Relaxed structures from a DFT study of Ge on Ga's site at the perfect basal screw dislocation in GaN (P63mc)

They can include metastable forms and reference structures, such as a clean host or a free molecule. Learned potentials proposed many of the starting structures, and made any amorphous part.

The defect in the dipole's cell (Ga287GeN288, charge +1), relaxed in r2SCAN:
576
Lattice="16.6421 -15.5336 1.5917 16.5744 15.5336 -1.592 0 0 12.7345" pbc="T T T"
N 23.271 7.442 -0.687
Ga 10.366 8.064 -0.627
N 12.208 7.452 -0.476
Ga 21.434 8.093 -0.518
N 21.437 10.044 -0.496
Ga 12.207 10.641 -0.491
N 21.432 4.876 -0.408
Ga 12.222 5.496 -0.418
N 17.74 7.458 -0.409
Ga 15.901 8.089 -0.401
N 15.901 10.041 -0.403
Ga 17.743 10.679 -0.398
N 15.906 4.866 -0.315
Ga 17.742 5.508 -0.326
N 17.731 12.63 -0.323
Ga 15.899 13.268 -0.299
N 12.204 2.265 -0.185
Ga 21.402 2.929 -0.25
N 17.725 2.275 -0.139
Ga 15.893 2.915 -0.148
N 15.929 -0.318 0.135
Ga 17.755 0.328 0.11
N 21.448 -0.321 0.201
Ga 12.241 0.318 0.18
N 3.859 2.275 0.208
Ga 29.744 2.912 0.193
N 17.77 -2.903 0.323
Ga 15.929 -2.268 0.298
Ga 23.243 0.361 0.264
N 12.246 -2.917 0.389
Ga 21.454 -2.271 0.418
N 10.43 -0.322 0.377
N 26.012 2.215 0.358
Ga 10.413 -2.267 0.532
N 23.302 -2.893 0.628
Ga 7.609 2.903 0.56
N 7.612 4.856 0.612
Ga 26.052 5.492 0.629
N 10.404 -5.499 0.653
Ga 23.304 -4.853 0.657
N 27.013 -5.507 0.943
Ga 6.702 -4.847 0.937
Ga 24.203 8.087 0.882
N 6.69 -2.892 0.964
Ga 24.218 2.9 1.033
N 24.225 4.845 0.98
Ga 9.442 5.486 0.966
N 9.43 7.445 0.952
Ge 27.022 -2.272 1.069
N 20.502 7.461 1.089
Ga 13.137 8.083 1.123
N 13.134 10.043 1.105
Ga 20.507 10.68 1.112
N 28.793 -2.905 1.192
Ga 4.855 -2.27 1.174
N 27.039 -0.395 1.199
N 9.392 2.251 1.242
N 13.148 4.862 1.198
Ga 20.502 5.514 1.185
N 14.975 7.456 1.191
Ga 18.664 8.095 1.175
N 18.665 10.045 1.185
Ga 14.98 10.671 1.189
Ga 6.645 0.351 1.317
N 18.666 4.872 1.272
Ga 14.984 5.502 1.263
N 14.963 12.623 1.27
Ga 18.66 13.268 1.277
N 4.837 -0.319 1.391
Ga 28.864 0.315 1.411
N 20.471 2.274 1.382
Ga 13.136 2.912 1.397
Ga 18.646 2.922 1.43
N 32.535 -0.319 1.456
Ga 1.151 0.329 1.481
N 14.969 2.271 1.459
N 14.999 -13.266 1.724
N 18.687 -0.317 1.728
Ga 15 0.322 1.709
Ga 20.507 0.34 1.743
Ga 18.679 -12.612 1.752
N 13.176 -0.322 1.787
N 28.805 2.246 1.774
Ga 4.794 2.926 1.84
N 18.696 -10.662 1.912
Ga 15.015 -10.031 1.921
N 15.009 -2.909 1.906
Ga 18.691 -2.267 1.908
Ga 26.986 2.908 1.949
N 13.178 -10.679 1.988
Ga 20.533 -10.022 1.999
N 15.007 -8.082 1.992
Ga 18.692 -7.439 2.008
N 18.698 -5.489 1.999
Ga 15.008 -4.858 1.993
N 20.534 -2.903 2.011
Ga 13.171 -2.271 1.954
N 24.306 -0.311 2.023
Ga 9.445 0.319 1.96
N 6.589 2.244 2.025
N 20.533 -8.072 2.095
Ga 13.167 -7.446 2.06
N 13.171 -5.499 2.075
Ga 20.536 -4.857 2.073
N 9.465 -8.093 2.234
N 9.463 -2.905 2.165
Ga 24.223 -2.247 2.227
N 26.996 4.845 2.18
Ga 6.661 5.488 2.194
Ga 24.233 -7.454 2.302
N 24.245 -5.489 2.272
Ga 9.473 -4.855 2.257
N 7.635 -5.493 2.507
Ga 26.079 -4.888 2.518
Ga 7.641 -2.255 2.546
N 23.27 7.442 2.495
N 26.1 -2.895 2.56
N 10.388 4.854 2.597
Ga 23.273 5.49 2.582
Ga 10.365 8.078 2.558
N 23.199 2.24 2.749
N 12.206 7.455 2.707
Ga 21.433 8.092 2.666
N 21.437 10.044 2.687
Ga 12.212 10.662 2.698
N 3.921 -2.902 2.765
Ga 29.785 -2.264 2.842
N 7.687 -0.311 2.757
Ga 26.034 0.322 2.84
Ga 10.378 2.907 2.832
N 21.432 4.876 2.775
Ga 12.22 5.499 2.766
N 17.739 7.458 2.774
Ga 15.901 8.089 2.784
N 15.899 10.042 2.779
Ga 17.741 10.679 2.785
Ga 21.4 2.928 2.934
N 15.906 4.866 2.868
Ga 17.742 5.508 2.858
N 17.731 12.63 2.858
Ga 15.897 13.265 2.886
N 2.076 -0.316 3.047
N 29.782 -0.325 2.989
Ga 3.902 0.339 3.031
N 12.204 2.264 2.998
N 17.725 2.274 3.044
Ga 15.893 2.915 3.036
Ga 31.615 0.325 3.066
N 17.755 -13.26 3.321
Ga 15.927 -12.617 3.33
N 15.929 -0.318 3.319
Ga 17.756 0.328 3.294
N 21.449 -0.323 3.384
Ga 12.24 0.318 3.363
N 3.859 2.275 3.392
Ga 29.743 2.912 3.378
N 15.936 -10.67 3.499
Ga 17.773 -10.025 3.51
N 17.771 -2.904 3.507
Ga 15.93 -2.268 3.482
Ga 23.246 0.356 3.456
N 26.001 2.241 3.533
N 21.462 -10.656 3.593
Ga 12.253 -10.032 3.603
N 17.77 -8.076 3.593
Ga 15.93 -7.442 3.584
N 15.934 -5.493 3.586
Ga 17.771 -4.854 3.582
N 12.246 -2.917 3.572
Ga 21.462 -2.273 3.603
N 10.43 -0.323 3.561
N 12.239 -8.085 3.66
Ga 21.462 -7.444 3.702
N 21.471 -5.489 3.681
Ga 12.244 -4.864 3.672
Ga 10.413 -2.267 3.715
Ga 7.609 2.903 3.745
Ga 10.399 -7.448 3.812
N 10.404 -5.498 3.836
Ga 23.306 -4.855 3.844
N 23.315 -2.895 3.81
N 7.612 4.855 3.795
Ga 26.051 5.492 3.813
N 23.301 -8.088 3.873
N 27.01 -5.493 4.122
Ga 6.702 -4.847 4.121
N 6.69 -2.892 4.147
Ga 9.443 5.488 4.149
N 9.431 7.446 4.135
Ga 24.203 8.087 4.066
Ga 24.212 2.906 4.216
N 24.222 4.851 4.164
Ga 27.039 -2.26 4.268
N 20.502 7.461 4.272
Ga 13.137 8.083 4.308
N 13.137 10.034 4.292
Ga 20.506 10.68 4.295
N 28.855 -2.922 4.387
Ga 4.855 -2.27 4.358
N 27.041 -0.326 4.396
N 9.392 2.25 4.426
N 13.148 4.861 4.381
Ga 14.984 5.501 4.447
Ga 20.502 5.514 4.368
N 14.976 7.454 4.374
Ga 18.663 8.095 4.359
N 18.664 10.045 4.368
Ga 14.978 10.672 4.375
Ga 6.645 0.351 4.501
N 18.666 4.872 4.455
N 14.974 12.623 4.461
Ga 18.659 13.267 4.46
N 4.837 -0.319 4.574
N 32.534 -0.32 4.639
Ga 28.853 0.324 4.601
N 14.969 2.271 4.642
N 20.47 2.273 4.565
Ga 13.136 2.912 4.58
Ga 18.646 2.922 4.614
Ga 1.15 0.328 4.664
N 14.999 -13.265 4.906
Ga 18.679 -12.612 4.936
N 18.688 -0.317 4.911
Ga 15 0.322 4.893
Ga 20.508 0.339 4.926
N 13.176 -0.322 4.97
N 28.81 2.261 4.96
Ga 4.794 2.926 5.024
N 18.696 -10.662 5.096
Ga 15.015 -10.03 5.104
N 15.01 -2.909 5.089
Ga 13.171 -2.271 5.138
Ga 18.693 -2.267 5.091
Ga 9.445 0.319 5.143
Ga 26.986 2.91 5.131
N 13.179 -10.679 5.169
Ga 20.533 -10.022 5.183
N 15.007 -8.082 5.176
Ga 13.168 -7.446 5.244
Ga 18.693 -7.439 5.192
N 18.699 -5.488 5.182
Ga 15.009 -4.858 5.177
N 20.537 -2.903 5.194
N 24.301 -0.311 5.201
N 6.589 2.244 5.208
N 20.533 -8.072 5.279
N 13.171 -5.499 5.258
Ga 20.537 -4.857 5.257
N 9.463 -2.905 5.349
N 9.465 -8.092 5.417
Ga 9.472 -4.855 5.441
Ga 24.246 -2.252 5.421
N 26.996 4.848 5.363
Ga 6.662 5.488 5.377
Ga 24.234 -7.452 5.487
N 24.242 -5.493 5.455
N 7.635 -5.493 5.69
Ga 26.077 -4.863 5.707
Ga 7.64 -2.255 5.729
N 23.27 7.444 5.679
Ga 10.366 8.08 5.741
N 26.071 -2.908 5.79
N 10.388 4.853 5.78
Ga 23.271 5.492 5.766
Ga 21.433 8.093 5.849
N 3.92 -2.902 5.948
N 7.687 -0.311 5.941
N 23.198 2.242 5.931
Ga 12.22 5.498 5.949
N 12.207 7.451 5.891
N 21.436 10.045 5.871
Ga 12.212 10.664 5.879
Ga 29.785 -2.272 6.013
Ga 26.051 0.323 6.008
Ga 10.378 2.907 6.016
N 21.431 4.876 5.958
Ga 17.742 5.508 6.041
N 17.74 7.458 5.957
Ga 15.901 8.089 5.967
N 15.9 10.04 5.964
Ga 17.741 10.679 5.969
N 17.734 12.63 6.044
Ga 21.4 2.928 6.117
N 15.906 4.865 6.052
Ga 15.9 13.265 6.07
N 2.076 -0.316 6.231
N 29.783 -0.325 6.172
Ga 3.902 0.339 6.215
Ga 31.611 0.323 6.25
N 12.204 2.264 6.182
N 17.725 2.274 6.228
Ga 15.893 2.914 6.219
N 17.755 -13.26 6.505
Ga 15.926 -12.617 6.515
N 15.929 -0.318 6.502
Ga 12.24 0.318 6.547
Ga 17.756 0.328 6.477
N 21.448 -0.32 6.567
Ga 23.249 0.355 6.634
N 3.859 2.275 6.575
Ga 29.745 2.915 6.563
N 15.936 -10.67 6.682
Ga 17.773 -10.025 6.693
N 17.772 -2.903 6.69
Ga 15.93 -2.268 6.665
N 10.43 -0.323 6.744
N 26.001 2.245 6.718
N 21.462 -10.656 6.776
Ga 12.253 -10.033 6.786
N 12.24 -8.085 6.843
N 17.77 -8.076 6.777
Ga 15.93 -7.442 6.768
N 15.934 -5.493 6.77
Ga 17.772 -4.854 6.766
N 12.246 -2.917 6.756
Ga 21.462 -2.271 6.788
Ga 21.463 -7.444 6.886
N 21.47 -5.489 6.865
Ga 12.244 -4.864 6.855
Ga 10.413 -2.267 6.899
Ga 7.609 2.904 6.928
Ga 10.399 -7.449 6.995
N 10.404 -5.499 7.02
Ga 23.306 -4.851 7.025
N 23.303 -2.893 7
N 7.612 4.856 6.979
Ga 26.051 5.493 6.997
N 23.302 -8.089 7.057
Ga 24.203 8.088 7.249
N 27.012 -5.497 7.309
Ga 6.701 -4.847 7.304
N 6.69 -2.892 7.331
N 24.222 4.853 7.348
Ga 9.443 5.489 7.332
N 9.431 7.446 7.319
Ga 27.023 -2.27 7.435
Ga 24.216 2.908 7.394
Ga 4.854 -2.27 7.541
N 20.502 7.462 7.456
Ga 13.138 8.082 7.489
Ga 18.663 8.095 7.542
N 13.139 10.034 7.476
Ga 20.506 10.68 7.479
N 28.852 -2.921 7.571
N 27.04 -0.328 7.583
N 9.392 2.25 7.609
N 13.148 4.861 7.565
N 18.666 4.872 7.639
Ga 14.984 5.501 7.63
Ga 20.501 5.514 7.552
N 14.977 7.453 7.558
N 18.664 10.045 7.552
Ga 14.979 10.672 7.557
N 14.974 12.623 7.646
Ga 18.659 13.267 7.645
Ga 6.644 0.35 7.684
N 20.47 2.274 7.749
N 4.837 -0.319 7.758
N 32.535 -0.32 7.824
Ga 1.15 0.328 7.848
Ga 28.851 0.319 7.78
N 14.969 2.271 7.826
Ga 13.136 2.912 7.764
Ga 18.645 2.922 7.798
N 15 -13.265 8.091
Ga 18.679 -12.612 8.119
N 18.687 -0.317 8.095
Ga 15 0.322 8.076
Ga 20.507 0.34 8.108
N 28.811 2.26 8.144
N 13.176 -0.322 8.154
Ga 4.794 2.926 8.207
N 18.696 -10.662 8.279
Ga 15.015 -10.03 8.288
N 15.01 -2.909 8.273
Ga 13.171 -2.271 8.321
Ga 18.692 -2.267 8.275
Ga 9.445 0.319 8.327
Ga 26.987 2.91 8.312
N 13.179 -10.675 8.354
Ga 20.533 -10.022 8.366
N 15.008 -8.081 8.36
Ga 13.168 -7.446 8.428
Ga 18.693 -7.439 8.376
N 13.171 -5.499 8.442
N 18.699 -5.488 8.367
Ga 15.009 -4.858 8.36
Ga 20.537 -4.856 8.44
N 20.534 -2.902 8.38
N 24.3 -0.313 8.384
N 6.589 2.244 8.392
N 20.534 -8.072 8.463
N 9.463 -2.905 8.532
N 26.996 4.849 8.548
N 9.465 -8.091 8.601
N 24.244 -5.492 8.639
Ga 9.472 -4.855 8.625
Ga 24.247 -2.253 8.602
Ga 6.662 5.489 8.561
Ga 24.235 -7.45 8.669
N 7.634 -5.492 8.874
Ga 26.079 -4.861 8.888
Ga 7.64 -2.255 8.913
Ga 23.271 5.493 8.949
N 23.27 7.444 8.863
Ga 10.367 8.079 8.923
N 26.073 -2.907 8.995
N 10.389 4.853 8.964
Ga 21.433 8.093 9.033
N 3.92 -2.901 9.133
N 7.687 -0.311 9.124
N 23.198 2.244 9.114
N 21.431 4.877 9.142
Ga 12.221 5.498 9.133
N 12.207 7.453 9.075
N 17.74 7.458 9.141
Ga 15.901 8.089 9.15
N 15.9 10.041 9.149
N 21.436 10.045 9.054
Ga 12.215 10.664 9.058
Ga 29.785 -2.272 9.184
Ga 26.052 0.323 9.179
Ga 10.378 2.907 9.199
N 15.906 4.865 9.236
Ga 17.742 5.508 9.225
Ga 17.741 10.679 9.153
N 17.731 12.63 9.23
Ga 21.4 2.93 9.3
Ga 15.896 13.264 9.254
N 2.076 -0.317 9.415
N 29.784 -0.326 9.356
Ga 3.902 0.339 9.399
Ga 31.611 0.323 9.432
N 12.205 2.264 9.365
N 17.725 2.274 9.412
Ga 15.893 2.915 9.403
N 17.756 -13.26 9.689
Ga 15.927 -12.618 9.698
N 15.929 -0.318 9.686
Ga 12.24 0.318 9.73
Ga 17.755 0.328 9.661
Ga 29.746 2.915 9.744
Ga 15.929 -2.268 9.849
N 21.447 -0.321 9.752
Ga 23.245 0.358 9.809
N 3.859 2.275 9.759
N 15.936 -10.67 9.866
Ga 17.773 -10.025 9.877
Ga 17.771 -4.854 9.949
N 12.246 -2.917 9.94
N 17.77 -2.903 9.874
N 10.43 -0.323 9.928
N 26.001 2.243 9.904
N 21.463 -10.655 9.96
Ga 12.253 -10.032 9.97
N 12.24 -8.084 10.027
N 17.77 -8.076 9.961
Ga 15.93 -7.442 9.951
N 15.934 -5.493 9.954
N 21.472 -5.488 10.049
Ga 12.244 -4.864 10.039
Ga 21.461 -2.271 9.971
Ga 21.463 -7.443 10.069
Ga 10.413 -2.267 10.082
Ga 7.609 2.903 10.111
N 23.303 -8.086 10.241
Ga 10.399 -7.449 10.179
N 10.404 -5.499 10.204
Ga 23.308 -4.85 10.206
N 23.309 -2.893 10.189
N 7.612 4.856 10.162
Ga 26.052 5.491 10.18
Ga 24.203 8.087 10.434
N 27.014 -5.492 10.496
Ga 6.702 -4.847 10.488
N 6.69 -2.892 10.515
N 24.222 4.852 10.531
Ga 9.442 5.487 10.515
N 9.431 7.445 10.501
Ga 27.036 -2.26 10.605
Ga 24.217 2.908 10.575
N 20.503 7.462 10.64
Ga 4.855 -2.27 10.725
N 13.148 4.861 10.748
Ga 20.502 5.514 10.736
N 14.976 7.455 10.742
Ga 13.138 8.081 10.672
Ga 18.664 8.095 10.726
N 13.137 10.039 10.661
N 18.665 10.045 10.736
Ga 14.98 10.67 10.742
Ga 20.507 10.68 10.663
N 28.854 -2.92 10.752
N 27.039 -0.325 10.766
N 9.392 2.251 10.793
N 18.666 4.872 10.823
Ga 14.984 5.501 10.814
N 14.961 12.622 10.835
Ga 18.66 13.268 10.828
N 4.837 -0.319 10.941
Ga 6.645 0.35 10.868
N 20.471 2.275 10.933
Ga 13.136 2.911 10.947
N 32.534 -0.321 11.008
Ga 1.149 0.328 11.032
Ga 28.852 0.324 10.957
N 14.969 2.271 11.01
Ga 18.646 2.922 10.982
N 15.001 -13.265 11.275
Ga 18.679 -12.612 11.303
N 13.176 -0.322 11.338
N 18.687 -0.316 11.279
Ga 15 0.322 11.26
Ga 20.506 0.341 11.292
N 28.813 2.259 11.327
Ga 4.794 2.926 11.391
N 13.179 -10.676 11.538
N 18.696 -10.662 11.463
Ga 15.015 -10.03 11.472
Ga 20.533 -10.022 11.55
N 15.008 -8.081 11.543
N 18.698 -5.488 11.55
Ga 15.008 -4.858 11.544
N 15.009 -2.909 11.457
Ga 13.17 -2.271 11.505
Ga 18.69 -2.266 11.458
Ga 9.445 0.319 11.51
Ga 26.989 2.905 11.496
N 20.533 -8.071 11.646
Ga 13.167 -7.447 11.612
Ga 18.692 -7.439 11.559
N 13.171 -5.499 11.626
Ga 20.536 -4.856 11.623
N 20.532 -2.902 11.561
N 24.298 -0.315 11.572
N 6.589 2.244 11.575
N 9.463 -2.905 11.716
N 26.994 4.843 11.733
Ga 6.662 5.489 11.744
N 9.466 -8.093 11.785
N 24.251 -5.482 11.824
Ga 9.473 -4.855 11.808
Ga 24.233 -2.244 11.79
Ga 24.236 -7.45 11.852
N 7.635 -5.493 12.058
Ga 26.087 -4.879 12.078
Ga 7.641 -2.255 12.096
N 10.388 4.855 12.148
Ga 23.273 5.49 12.134
N 26.118 -2.888 12.223
N 3.921 -2.902 12.317
N 7.687 -0.311 12.308
Ga 26.041 0.325 12.345
N 23.202 2.243 12.299
Ga 29.783 -2.265 12.352
Ga 10.378 2.907 12.383
N 29.781 -0.326 12.54
N 2.076 -0.316 12.598
Ga 3.902 0.339 12.582
Ga 31.614 0.324 12.616
N 17.755 -13.26 12.872
Ga 15.926 -12.617 12.881
N 15.936 -10.67 13.05
N 21.463 -10.655 13.143
Ga 17.773 -10.025 13.061
N 17.77 -8.076 13.144
Ga 15.93 -7.442 13.135
N 15.934 -5.493 13.137
Ga 17.771 -4.854 13.133
Ga 12.252 -10.035 13.154
N 12.239 -8.087 13.211
N 21.472 -5.489 13.232
Ga 12.244 -4.864 13.223
Ga 21.462 -7.444 13.252
N 23.303 -8.086 13.422
Ga 10.399 -7.449 13.363
